{"compound": "amorphous Hf2Si2O5N2", "system": "one Ar atom, at one cell's bottleneck, in a ring of 2 Hf, 4 Si, 2 N and 4 O atoms, centred 1.83 Å from the nearest atom of the undisturbed glass, closest contact Ar to O 2.43 Å", "method": "rev-vdW-DF2 on r2SCAN+rVV10 geometries", "remark": "not checked against measurements; a learned potential made the glass", "permeation activation energy E_P (maximum along the most favorable pathway through the glass, measured from the free gas) [eV]": 3.15, "diffusion barrier (highest point on the lowest-barrier path through the glass, relative to the lowest-energy site) [eV]": 2.97}
{"compound": "non-crystalline GeS2", "system": "one Cl2 molecule, at one supercell's bottleneck, with a closest Cl–S contact of 3.06 Å and its centre 1.91 Å from the nearest atom of the empty host", "method": "r2SCAN+rVV10", "remark": "not checked against measurements; a learned potential made the glass; for the intact gas, which may also react with the glass", "permeation activation energy E_P (maximum along the most favorable pathway through the glass, measured from the free gas) [eV]": 0.81, "diffusion barrier (highest point on the lowest-barrier path through the glass, relative to the lowest-energy site) [eV]": 1.33, "zero-point vibrational energy correction to the permeation barrier height [eV]": 0.03}